BaCmAgPo3 (space group Cmcm, No. 63) | r2SCAN+rVV10 | electrons per atom (filled shells, Ag 4d): 9.8 | band centre from the valence band top (filled shells, Ag 4d): -4.38 eV | electrons per atom (filled shells, Po 6p): 4.8 | band centre from the valence band top (filled shells, Po 6p): -2.18 eV
AgBiVO5 (space group C2/c) | r2SCAN | electrons per atom (filled shells, Ag 4d): 9.9 | band centre from the Fermi level (filled shells, Ag 4d): -1.71 eV | electrons per atom (filled shells, Bi 6s): 1.4 | band centre from the Fermi level (filled shells, Bi 6s): -8.71 eV | electrons per atom (filled shells, Bi 6p): 1.1 | band centre from the Fermi level (filled shells, Bi 6p): -5.18 eV
CsY(SeO3)2 (space group Pa-3, No. 205) | r2SCAN | electrons per atom (filled shells, Cs 5p): 6.0 | band centre from the valence band top (filled shells, Cs 5p): -6.88 eV | electrons per atom (filled shells, Y 4d): 1.2 | band centre from the valence band top (filled shells, Y 4d): -3.47 eV | electrons per atom (filled shells, Se 4p): 2.1 | band centre from the valence band top (filled shells, Se 4p): -4.95 eV
Ca2LaRuC4 (space group C2/m) | r2SCAN | electrons per atom (filled shells, C 2p): 3.3 | band centre from the Fermi level (filled shells, C 2p): -5.09 eV
BaLa3Cr3TiO12 (space group Pmmm, No. 47) | r2SCAN+U | electrons per atom (filled shells, Ba 5p): 5.9 | band centre from the valence band top (filled shells, Ba 5p): -11.39 eV | electrons per atom (filled shells, La 5d): 1.1 | band centre from the valence band top (filled shells, La 5d): -3.70 eV | electrons per atom (filled shells, La 4f): 0.2 | band centre from the valence band top (filled shells, La 4f): -2.63 eV
Cs2CaF4 (space group I4/mmm, No. 139) | r2SCAN | electrons per atom (filled shells, Cs 5p): 5.9 | band centre from the valence band top (filled shells, Cs 5p): -4.85 eV | electrons per atom (filled shells, F 2p): 5.8 | band centre from the valence band top (filled shells, F 2p): -0.69 eV
C25H28N2O12S2 (space group P1, No. 1) | r2SCAN+rVV10 | electrons per atom (filled shells, C 2p): 2.7 | band centre from the valence band top (filled shells, C 2p): -4.69 eV | electrons per atom (filled shells, H 1s): 0.6 | band centre from the valence band top (filled shells, H 1s): -5.56 eV | electrons per atom (filled shells, O 2p): 4.7 | band centre from the valence band top (filled shells, O 2p): -3.88 eV
NiPd5 (space group R32) | r2SCAN | electrons per atom (filled shells, Ni 3d): 8.6 | band centre from the Fermi level (filled shells, Ni 3d): -2.14 eV | electrons per atom (filled shells, Pd 4d): 9.3 | band centre from the Fermi level (filled shells, Pd 4d): -2.67 eV
Pd6PtGe (space group Cmmm, No. 65) | r2SCAN | electrons per atom (filled shells, Ge 4p): 2.5 | band centre from the Fermi level (filled shells, Ge 4p): -4.44 eV
MgP2 (space group P2_1/c, No. 14) | r2SCAN | electrons per atom (filled shells, P 3p): 3.9 | band centre from the valence band top (filled shells, P 3p): -3.30 eV
BaErAgSe3 (space group Cmcm, No. 63) | r2SCAN+rVV10 | electrons per atom (filled shells, Ag 4d): 9.8 | band centre from the valence band top (filled shells, Ag 4d): -4.06 eV | electrons per atom (filled shells, Ba 5p): 6.0 | band centre from the valence band top (filled shells, Ba 5p): -12.93 eV | electrons per atom (filled shells, Er 5d): 1.9 | electrons per atom (filled shells, Se 4p): 5.0
B2 potassium chloride | r2SCAN+rVV10 | electrons per atom (filled shells, K 3p): 6.0 | band centre from the valence band top (filled shells, K 3p): -11.60 eV | electrons per atom (filled shells, Cl 3p): 5.8 | band centre from the valence band top (filled shells, Cl 3p): -0.90 eV
Mg8InGa2 (space group C2/m, No. 12) | r2SCAN | electrons per atom (filled shells, Ga 4p): 3.9 | band centre from the Fermi level (filled shells, Ga 4p): -2.53 eV
ScNiCuSi2 (space group I-4m2) | r2SCAN | electrons per atom (filled shells, Si 3p): 3.3 | band centre from the Fermi level (filled shells, Si 3p): -3.86 eV
Ca7NbSi4O17F (space group Pc) | r2SCAN | electrons per atom (filled shells, F 2p): 5.8 | band centre from the valence band top (filled shells, F 2p): -3.64 eV
MgTi2FeIr2Ga2 (space group P-4m2) | r2SCAN | electrons per atom (filled shells, Ga 4s): 1.2 | band centre from the Fermi level (filled shells, Ga 4s): -7.73 eV | electrons per atom (filled shells, Ga 4p): 2.8 | band centre from the Fermi level (filled shells, Ga 4p): -3.67 eV